r2SCAN meta-GGA run on Al3As2Sb in Imm2 (remark: doubtful: it includes the strain energy of another functional's geometry) finished: formation energy = -0.49 eV per atom
r2SCAN meta-GGA run on CsNC in Amm2 finished: formation energy = -0.42 eV per atom [experiment: CsNC (Pm-3m): formation enthalpy -27 kcal/mol (298 K)]
GGA-PBE run on BaSrOTe in P4/mmm finished: formation energy = -1.71 eV per atom
GGA-PBE run on ScIn2GaO6 in R3 finished: formation energy = -2.08 eV per atom